Simulation summary

C28H26Pb2 (P-1, No. 2) / r²SCAN+D3(BJ) / formation energy: 0.09 eV per atom
C2H6Zn (P2_1/c, No. 14), lattice fixed to that of C2H6Cd / DD-RSH-CAM / calculated smallest direct gap: 7.436 eV
inverse Heusler Fe2CoGe, +1% uniaxial strain parallel to [001] / PBEsol+DMFT / largest lasting moment of a d shell in the paramagnet: 2.443 μB / largest instantaneous moment of a d shell: 2.672 μB
cadmium lead sulfide CdPb4S5 (I4/mmm, No. 139), lattice fixed to that of CdPb4Se5 / HSE06 / mean electron effective mass: 0.28 electron masses